Formula	Functional	Remark	High-frequency dielectric constant ε_∞	Relative permittivity ε_r (static)
Al0.55Si0.3La0.15OxNy glass (N/(N+O) = 0.26)	r2SCAN+rVV10	a learned potential made the glass	3.32	10.9
In0.5Sn0.5O1.75 glass	r2SCAN+rVV10	a learned potential made the glass	4.44	16.0
SiO2-Al2O3-GeO2-B2O3 glass (27.2 mol% GeO2, 15.4 mol% Al2O3 and 8 mol% B2O3, balance SiO2)	r2SCAN+rVV10	a learned potential made the glass; the cells have voids	2.37	5.00
amorphous Zr76La16Hf8 oxide	r2SCAN+rVV10	a learned potential made the glass	4.60	24.2
amorphous Si56Ba34B10 oxynitride with 25% N	r2SCAN+rVV10	a learned potential made the glass	2.97	9.57
Si0.57B0.33Al0.1OxNy glass (N/(N+O) = 0.16)	r2SCAN+rVV10	a learned potential made the glass; the cells have voids	2.31	4.13
Al2O3-La2O3-Ta2O5 glass (33 mol% La2O3 and 16 mol% Ta2O5, balance Al2O3)	r2SCAN+rVV10	a learned potential made the glass	3.56	15.6
Sn0.38Ga0.32In0.3O1.69 glass	r2SCAN+rVV10	a learned potential made the glass	4.15	14.6
Al2O3/Ta2O5-doped TeO2 glass (19.9 mol% Al2O3 and 4.3 mol% Ta2O5)	r2SCAN+rVV10	a learned potential made the glass	3.85	15.1
amorphous Ga63Zn32Mg5 oxide	r2SCAN+rVV10	a learned potential made the glass	3.61	11.7
amorphous Si66Al12P12Y10 oxide	r2SCAN+rVV10	a learned potential made the glass	2.34	5.28
MgO-Al2O3-SiO2-Na2O glass (25.3 mol% SiO2, 19.6 mol% Al2O3 and 7 mol% Na2O, balance MgO)	r2SCAN+rVV10	a learned potential made the glass	2.58	7.82